{"compound": "Br₄ICl₃", "space_group": "Imm2", "method": "HSE06+D3(BJ)", "remark": "doubtful: it relaxed to a cell whose proportions differ from the given one's by over 8%", "average volume per atom [Å3/atom]": 30.5}
{"compound": "NaRb₂TlBr₆", "space_group": "R3̄", "method": "vdW-DF3-opt1", "formation enthalpy [eV/atom]": -1.48}
{"compound": "BeS", "space_group": "P4₂/mnm", "system": "+4.5% equibiaxial strain in (001)", "measured": "unstrained BeS (ZnS type, F-43m): density = 2.36 g/cm³", "method": "r²SCAN", "unit cell dimension a [angstrom]": 6.178, "c lattice constant [angstrom]": 3.396, "mass density [g/cm³]": 2.105, "mean nearest-neighbour distance [angstrom]": 2.110, "shortest S–neighbor distance in the first coordination shell [angstrom]": 2.110, "distance from sulfur to the furthest atom in its first coordination sphere [angstrom]": 2.205}
{"compound": "CuAu-ordered GaAlN2", "space_group": "P-4m2", "system": "at 8 GPa", "method": "PBEsol", "ΔV/V [%]": -3.717}
{"compound": "Si₂CN₄", "space_group": "Aea2", "system": "-1.2% [100] uniaxial strain", "method": "r²SCAN", "softest optical mode frequency at q = 0 (negative if unstable) [1/cm]": 98.44}
{"compound": "Zr₃In", "space_group": "P6₃/mmc", "system": "with the lattice vectors of Ti₃In", "method": "PBEsol", "basal-plane resistivity due to electron-phonon scattering at 300 K [uOhm cm]": 63.19, "c-axis electron-phonon resistivity at 300 K [uOhm cm]": 31.44, "electron-phonon coupling parameter": 0.433, "electron mean free path λ (300 K) [nm]": 6.389}
{"compound": "ordered Sr₀.₇₅Ca₀.₂₅O", "space_group": "Pm3̄m", "method": "HSE06", "remark": "doubtful: it includes the strain energy of another functional's geometry", "ΔE_mix vs. Fm3̄m SrO and Fm3̄m CaO [meV/atom]": 34.89}
{"compound": "15R-ZnS", "system": "-3% [11̄00] uniaxial strain", "method": "PBEsol", "E_strained − E_unstrained [meV/atom]": 5.096, "longitudinal stress in uniaxial tension (+) or compression (−) [GPa]": -2.776}
{"compound": "RbGaH₄", "space_group": "F4̄3m", "method": "r²SCAN", "softest optical mode frequency at q = 0 (negative if unstable) [1/cm]": 38.40, "direction-averaged optical dielectric constant": 2.516, "static refractive index n(0) averaged over directions": 1.586, "Δn (ne − no)": 0.000}
{"compound": "Mg₂CdS₂Se", "space_group": "Cmc2₁", "method": "PBEsol", "directionally averaged hole effective mass (harmonic mean) [m0]": 0.666, "polycrystalline shear modulus in the Voigt-Reuss-Hill approximation [GPa]": 16.49, "E_Hill [GPa]": 45.00, "ν (Hill average)": 0.364, "speed of sound (longitudinal, polycrystalline) [km/s]": 4.723}
{"compound": "FeCoGa₂", "space_group": "C2/m", "method": "r²SCAN", "remark": "doubtful", "total magnetic moment per atom [μB/atom]": 0.21}
{"compound": "CuTeF6", "space_group": "Fm-3m", "method": "HSE06", "calculated band gap [eV]": 0.00}